At the DFT-r2SCAN level, La2Ir4AuSn3 [No. 115] shows a plasma frequency of 3.18 eV, a root-mean-square Fermi velocity of 3.98 ×10⁵ m/s, a ρλ of 21.1 ×10⁻¹⁶ Ω m², a minimum plasma frequency of 2.00 eV, a maximum plasma frequency of 3.64 eV and a product of resistivity and electron mean free path along the most favourable axis of 16.7 ×10⁻¹⁶ Ω m².

At the r²SCAN+rVV10 level, La3SbSe2 [No. 164] shows a plasma frequency of 3.45 eV, a root-mean-square Fermi velocity of 5.47 ×10⁵ m/s, a ρλ of 23.8 ×10⁻¹⁶ Ω m², a minimum plasma frequency of 3.31 eV, a maximum plasma frequency of 3.52 eV and a product of resistivity and electron mean free path along the most favourable axis of 22.3 ×10⁻¹⁶ Ω m².

According to DFT-r2SCAN, Y3Cu3Si [C2/m] has a plasma frequency of 2.67 eV, a root-mean-square Fermi velocity of 2.89 ×10⁵ m/s, a ρλ of 21.4 ×10⁻¹⁶ Ω m², a minimum plasma frequency of 1.85 eV, a maximum plasma frequency of 3.62 eV and a product of resistivity and electron mean free path along the most favourable axis of 12.5 ×10⁻¹⁶ Ω m².

At the DFT-r2SCAN level, Ni14RhAu [No. 38] shows a plasma frequency of 5.10 eV, a root-mean-square Fermi velocity of 3.48 ×10⁵ m/s, a ρλ of 8.85 ×10⁻¹⁶ Ω m², a minimum plasma frequency of 4.46 eV, a maximum plasma frequency of 5.54 eV and a product of resistivity and electron mean free path along the most favourable axis of 7.52 ×10⁻¹⁶ Ω m².

At the DFT-r2SCAN level, TaMnAl [No. 166] shows a plasma frequency of 1.67 eV, a root-mean-square Fermi velocity of 1.71 ×10⁵ m/s, a ρλ of 31.9 ×10⁻¹⁶ Ω m², a minimum plasma frequency of 1.61 eV, a maximum plasma frequency of 1.71 eV and a product of resistivity and electron mean free path along the most favourable axis of 31.3 ×10⁻¹⁶ Ω m².

According to DFT-r2SCAN, Pd5Se4 [No. 14] has a plasma frequency of 2.73 eV, a root-mean-square Fermi velocity of 3.69 ×10⁵ m/s, a ρλ of 25.9 ×10⁻¹⁶ Ω m², a minimum plasma frequency of 2.49 eV, a maximum plasma frequency of 2.91 eV and a product of resistivity and electron mean free path along the most favourable axis of 23.1 ×10⁻¹⁶ Ω m².

At the DFT-r2SCAN level, ScRhPdGa [No. 119] shows a plasma frequency of 4.96 eV, a root-mean-square Fermi velocity of 7.09 ×10⁵ m/s, a ρλ of 14.6 ×10⁻¹⁶ Ω m², a minimum plasma frequency of 2.60 eV, a maximum plasma frequency of 7.76 eV and a product of resistivity and electron mean free path along the most favourable axis of 6.16 ×10⁻¹⁶ Ω m².

At the DFT-r2SCAN level, Ru4RhAl5 [P4/mmm] shows a plasma frequency of 6.47 eV, a root-mean-square Fermi velocity of 5.70 ×10⁵ m/s, a ρλ of 7.90 ×10⁻¹⁶ Ω m², a minimum plasma frequency of 5.52 eV, a maximum plasma frequency of 6.90 eV and a product of resistivity and electron mean free path along the most favourable axis of 6.69 ×10⁻¹⁶ Ω m².